First-principles data

DFT (PBEsol) gives the (110) surface of TiHfCN [P4/mmm] (6.6 Å film) a surface energy of 1.76 J/m2.